First-principles data

At the HISS level, VCrIr3Mn3 (P-6m2) (+1% uniaxial strain along [11-20]) (remark: doubtful: the cells may differ in a second way, such as a distortion that only some of them made, so their differences needn't come from the stated change) shows a mean density of states in a window of roughly ±0.2 eV centred on E_F of 0.383 states/eV per atom, a strain energy E_s of -39.70 meV per atom and a uniaxial stress σ (positive in tension) of -6.042 GPa. At the optB88-vdW level, CaTaN2 (R-3m) shows a mean density of states in a window of roughly ±0.2 eV centred on E_F of 0.344 states/eV per atom and a mean Fermi speed of 5.605 10⁵ m/s. According to optB88-vdW, Ta2Nb5 (I4/mmm) has a mean density of states in a window of roughly ±0.2 eV centred on E_F of 1.517 states/eV per atom. According to LDA (VWN), MgAg2Cu (I4/mmm) (+1.2% (110) biaxial strain) has a mean density of states in a window of roughly ±0.2 eV centred on E_F of 0.298 states/eV per atom and a mean Fermi speed of 12.06 10⁵ m/s.